isolated Ni adatom at a close-packed step edge of Cu(100) by RPBE (remark: the same calculation in r2SCAN+rVV10 missed its lab check on barriers) → hopping barrier on the upper terrace 0.732 eV, hopping barrier along the step's foot 0.422 eV, barrier for descending the step by a hop, from its upper edge 1.051 eV, Ehrlich-Schwoebel barrier by a hop (descent saddle less terrace saddle) 0.331 eV, barrier for descending the step by exchange, from its upper edge 0.472 eV, Ehrlich-Schwoebel barrier by exchange (descent saddle less terrace saddle) -0.248 eV
isolated Mg adatom at a close-packed step edge of Au(100) by RPBE (remark: the same calculation in r2SCAN+rVV10 missed its lab check on barriers) → hopping barrier on the upper terrace 0.641 eV, hopping barrier along the step's foot 0.392 eV, barrier for descending the step by a hop, from its upper edge 0.795 eV, Ehrlich-Schwoebel barrier by a hop (descent saddle less terrace saddle) 0.203 eV, barrier for descending the step by exchange, from its upper edge 0.126 eV, Ehrlich-Schwoebel barrier by exchange (descent saddle less terrace saddle) -0.465 eV